Calculated properties

Formula; Symmetry; Functional; Remark; Calculated energy band gap [eV]
CoMn2Ni; P4/mmm, No. 123; r²SCAN+SOC; not the ground state; 0.00
Li2SnGeSe3S; Cm; PBE0; -; 2.91